* AuPdSn2(11-20) slab (P-3m1), 4.2 Å thick film: LDA (remark: doubtful: it includes the strain energy of another functional's geometry) γ_surf 0.97 J m-2
* B2 HfRu(110) slab (Pm-3m), 9.1 Å thick film: PBE (remark: doubtful: it includes the strain energy of another functional's geometry) γ_surf 2.33 J m-2
* MgAg2La(110) slab (Fm-3m), 7.6 Å thick film: PBEsol γ_surf 0.87 J m-2
* alpha-hafnium(10-10) slab, 8.2 Å thick film: revPBE (remark: doubtful: it includes the strain energy of another functional's geometry) γ_surf 1.77 J m-2
* BaSrGa3Al (P3m1), (11-20) surface, 8.8 Å film: PBEsol γ_surf 0.91 J m-2
* cuprite cuprous oxide(111) slab, 7.4 Å thick film: PBEsol+D3 γ_surf 1.36 J m-2
* vacancy-ordered double perovskite Rb2WCl6(111) slab, 17.0 Å thick film: PBEsol γ_surf 0.08 J m-2
* hcp copper(0001) slab (P63/mmc), 16.6 Å thick film: PET-OMAD-S (machine-learned potential) γ_surf 1.63 J m-2; vs experiment: Cu (Fm-3m): mean surface energy = 1.725 J/m² (crystal-vapor)
* silver selenide (Ag2Se) (Cmcm), (100) facet, 6.9 Å thick film: SevenNet-0 (machine-learned potential) γ_surf 0.19 J m-2
* MgCdZn3Se5 (Imm2), (100) surface, 6.1 Å film: r2SCAN γ_surf 0.46 J m-2
* TiW (Cmmm), (010) surface, 11.4 Å film: PBE+rVV10L (remark: doubtful: it includes the strain energy of another functional's geometry) γ_surf 2.72 J m-2
* B20 manganese monosilicide(001) slab, 8.9 Å thick film: PBEsol (remark: doubtful: it includes the strain energy of another functional's geometry) γ_surf 2.48 J m-2
* CrAu4(110) slab (I4/m), 9.2 Å thick film: PW91 (remark: doubtful: it includes the strain energy of another functional's geometry) γ_surf 0.99 J m-2
* In2AlP2As(11-20) slab (P3m1), 6.2 Å thick film: LDA (remark: doubtful: it includes the strain energy of another functional's geometry) γ_surf 0.80 J m-2
* niobium digermanide (NbGe2) (I4/mmm), (001) facet, 12.7 Å thick film: PBEsol γ_surf 1.40 J m-2
* Cd2HgSSe2(100) slab (Imm2), 8.5 Å thick film: PBE+D3(BJ) (remark: doubtful: it includes the strain energy of another functional's geometry) γ_surf 0.42 J m-2